DFT results

Compound; Symmetry; System; Method; Remark; Effective mass of electrons [m₀]
MoWO6; P2_1; -; DFT (PBE); doubtful; 0.49
beta-Cu2HgI4; I-42m; +1.2% biaxial strain in the (100) plane; DFT-LDA; -; 0.16